Task: estimate the DFT (PBE) result for the (010) surface of LaCu2InO4 in C2/m (9.1 Å film).
Answer: mean distance to the nearest neighbour 1.931 Å, distance between the film's outermost nuclei 7.343 Å and shortest distance between two atoms 1.811 Å

Q: What does DFT (PBE) give for ordered InP₀.₅As₀.₅(001) in P2₁3 (thickness t = 11.1 Å)?
A: The ionization potential is 4.9 eV.

Q: What does DFT (PBEsol) give for Au3 Pt1(010) in C2/m (thickness t = 5.7 Å)?
A: The surface energy is 1.5 J/m2.

Task: estimate the DFT (PBE) result for ordered Sn₀.₅Si₀.₅C in P6₃mc.
Answer: lattice constant a 3.346 Å, lattice constant c 11.01 Å, density 5.313 g/cm³, mean distance to the nearest neighbour 1.963 Å and shortest distance between two atoms 1.862 Å